We ran r2SCAN on an ordered alloy with Al on 1 of 16 Cu sites in Cu (space group Fm-3m) (neutral Cu15Al cell of symmetry Im-3m) (remark: good to about 1 Å³) and found that its misfit volume per Al solute atom with respect to the pure host is 2.6 Å³.